Calculated properties

formula  space group  theory  volume [Å³/atom]
GaIn2SbAs2  #44  LDA  28
Ge3SiO8  #71  LDA  9